First-principles data

At the TPSS level, the neutral point defect V_Se in orthorhombic Na₂SeO₄ (space group Fddd, No. 70) (calculated in a cell of 28 atoms) shows a net spin moment of the cell of 6 μB and a largest spin moment on one atom of 1.222 μB.